Calculated properties

bare TiN(100) versus amorphous SiO2 with 4.1 OH per nm², initial uptake of tricarbonyl(trimethylenemethane)ruthenium after the inhibitor 1,2,4-triazole (100 Pa; a full layer wherever it stays), precursor at 10 Pa
functional: transition-state theory on rev-vdW-DF2//r2SCAN+rVV10 (no better than guessing on published processes)
remark: this method missed its lab check on sticking probabilities; first steps on ideal surfaces, not a film's selectivity; one patch of a glass that a learned potential made; the reference surface relaxed to a lower form; the slab has a lower form; this approach missed its lab check on selectivity; uptake on TiN(100) may be too low
log10 of the uptake rate on TiN(100) over that on SiO2 (150 °C): -6.2